Simulation summary

W (Im-3m), (110) surface, 4.5 Å film by LDA+SOC (remark: doubtful: it includes the strain energy of another functional's geometry) => surface energy γ 3.50 J/m²; vs experiment: W (Im-3m): mean surface energy = 2.765 J/m²
LiSc2Ga2 (P4/mbm), (100) surface, 6.9 Å film by MS2 (remark: doubtful: it includes the strain energy of another functional's geometry) => surface energy γ 1.54 J/m²
CrMoSi2(001) (P21, monoclinic), 14.1-Å-thick slab by PET-OMat-S (machine-learned potential) => surface energy γ 2.13 J/m²
monoclinic CoAs2(010), 8.7-Å-thick slab by DFT-PBEsol => surface energy γ 1.48 J/m²
PtSeTe(11-20) (P3m1, trigonal), 3.9-Å-thick slab by PET-OMat-S (machine-learned potential) => surface energy γ 0.48 J/m²
HfTiSi4 (F222), (110) surface, 4.3 Å film by DFT-PBE => surface energy γ 1.83 J/m²
hcp Ag(0001) (P63/mmc, hexagonal), 14.5-Å-thick slab by rSCAN (remark: doubtful: it includes the strain energy of another functional's geometry) => surface energy γ 0.90 J/m²; vs experiment: Ag (Fm-3m): mean surface energy = 1.13 J/m² (solid-vapor interface)
Au4Mn(110) (I4/m, tetragonal), 9.1-Å-thick slab by SevenNet-0 (machine-learned potential) => surface energy γ 0.79 J/m²
θ-Al2O3 (C2/m), (100) surface, 5.7 Å film by rigid-ion Morse (force field) => surface energy γ 1.70 J/m²; vs experiment: Al2O3 (phase not stated): mean surface energy = 0.905 J/m² (polycrystal)
AlIn2P3(10-10) (P-3m1, trigonal), 9.8-Å-thick slab by DFT-PBE (remark: doubtful: it includes the strain energy of another functional's geometry) => surface energy γ 0.56 J/m²
Ag2CuAl2 (C2/m), (001) surface, 13.9 Å film by EAM (force field) => surface energy γ 1.21 J/m²
CrB-type SrSi(100), 4.8-Å-thick slab by PBE+D3 (remark: doubtful: it includes the strain energy of another functional's geometry) => surface energy γ 0.96 J/m²
AgLi2Ge(0001) (R-3m, rhombohedral), 14.4-Å-thick slab by DFT-r2SCAN => surface energy γ 0.54 J/m²
ferroelectric LiTaO3 (R3c), (11-20) surface, 7.7 Å film by DFT-PBEsol => surface energy γ 1.45 J/m²
ordered Zr0.5Ti0.5Si2(010) (Amm2, orthorhombic), 7.2-Å-thick slab by DFT-r2SCAN (remark: doubtful: it includes the strain energy of another functional's geometry) => surface energy γ 2.01 J/m²
ThCr2Si2-type Ru2BaAs2(101) (I4/mmm, tetragonal), 7.8-Å-thick slab by PET-MAD-S 1.6 (machine-learned potential) => surface energy γ 1.34 J/m²
CaPbO2(100) (Pmma, orthorhombic), 7.4-Å-thick slab by LAK (remark: doubtful: it includes the strain energy of another functional's geometry) => surface energy γ 0.48 J/m²
AlB3P2As2 (R3m), (11-20) surface, 3.4 Å film by DFT (LDA) => surface energy γ 0.99 J/m²
SiO2(010) (Pna21, orthorhombic), 14.3-Å-thick slab by BKS (force field) (remark: doubtful) => surface energy γ 2.80 J/m²; vs experiment: SiO2 (phase not stated): mean surface energy = 0.3 J/m²
cubic HgTe(110) (F-43m, cubic), 9.2-Å-thick slab by PW91 (remark: doubtful: it includes the strain energy of another functional's geometry) => surface energy γ 0.09 J/m²
wurtzite BN(10-10), 4.4-Å-thick slab by PET-MAD-S 1.6 (machine-learned potential) => surface energy γ -0.31 J/m²
GaInS3(010) (Cc, monoclinic), 10.0-Å-thick slab by DFT-PBEsol => surface energy γ 0.65 J/m²
CuLiS(11-20) (P63/mmc, hexagonal), 3.9-Å-thick slab by DFT-PBE => surface energy γ 0.38 J/m²
BiSbSe3(100) (Pnma, orthorhombic), 11.6-Å-thick slab by DFT-r2SCAN (remark: doubtful: it includes the strain energy of another functional's geometry) => surface energy γ 0.09 J/m²